Calculated properties

According to LDA, a two-dimensional crystal of ordered In0.5Ga0.5Se (space group P63mc) (1 layer thick) has a calculated band gap of 1.44 eV.

According to PBEsol, In(Sn) in CdSnAs2 (space group R-3m) (substitution level 1/7) has an electronic density of states near the Fermi level (within about 0.4 eV) of 0.514 states/eV per atom.

At the rVV10 level, V(C)^× (site 2 of 2) in hexagonal graphite (C) (simulation box of 48 atoms) (remark: doubtful) shows a cell spin magnetic moment of 0.224 Bohr magnetons and a maximum atom-resolved spin moment of 0.060 Bohr magnetons.

According to PBEsol, Ta substituting for Ti in HfZrTi2Si8 (space group Cm) (25% Ta) has an electronic density of states near the Fermi level (within about 0.4 eV) of 0.328 states/eV per atom.

According to r²SCAN, the CsCd4P3 (11-20) surface (space group R-3m) (t_film = 4.3 Å) has a mean nearest-neighbor separation of 2.641 angstrom, a slab thickness between the outermost nuclei of 4.715 angstrom and a shortest interatomic distance of 2.434 angstrom.

At the PBE level, ordered Sn0.5Ge0.5O2 (space group Cmmm) shows a length of lattice vector a of 6.524 angstrom, a b-axis length of 6.637 angstrom and a lattice parameter c of 3.077 angstrom.

According to PBEsol, Br(Se) in pyrite-type PdSe2 (substitution level 1/16) has an electronic density of states near the Fermi level (within about 0.4 eV) of 0.537 states/eV per atom.

According to r²SCAN, the MgReN2 (11-20) surface (space group P63/mmc) (t_film = 7.2 Å) has an electronic density of states near the Fermi level (within about 0.2 eV) of 0.509 states/eV per atom.

At the MACE-MPA-0 (machine-learned potential) level, V(Te)^× in ordered CdSe0.75Te0.25 (space group P3m1) (32-atom supercell, referenced to the pure elements) shows a formation enthalpy of 2.28 eV.

According to SevenNet-0+D3(BJ) (machine-learned potential), Hf2Ti2N4Br3Cl (space group Pm) has a Voigt–Reuss–Hill shear modulus of 24.75 GPa, a Young's modulus (Voigt–Reuss–Hill average) of 62.25 GPa, a highest Γ-point phonon frequency of the simulation cell of 694.4 cm-1, a ΔH_mix relative to HfTiN2Cl2 (P21/m) and HfTiN2Br2 (P21/m) of -2.829 meV per atom and a νH of 0.258.

According to MACE-MPA-0+D3(BJ) (machine-learned potential), Ga4TeSeS2 (space group Cm) has a bulk modulus B0 of 33 GPa.

According to PBEsol, a neutral Mo-on-Cu antisite in WMoCuAl5 (space group P4/mmm) (32-atom cell) has an electronic density of states near the Fermi level (within about 0.4 eV) of 0.359 states/eV per atom.

According to PET-MAD-S 1.6 (machine-learned potential), the α-ZrSi (010) surface (t_film = 5.7 Å) has a surface energy σ of 1.95 J m⁻².

According to PBE+D3(BJ), N(P) in Ga3PAs2 (space group Imm2) (substitution level 1/5) has a calculated max. energy gap near EF of 0.459 eV and a calculated gap between the highest occupied and lowest unoccupied levels of 0.459 eV.

At the PBEsol level, the zinc-blende Si0.5Ge0.5 (110) surface (space group F-43m) (H-terminated 21.5 Å slab) shows a conduction band minimum below the vacuum level of 3.72 eV.

According to r²SCAN, Sn(Ga) in ordered Ga0.5Al1.5O3 (space group R3) (substitution level 1/4) has a cell spin magnetic moment of 1 Bohr magnetons and a maximum atom-resolved spin moment of 0.150 Bohr magnetons.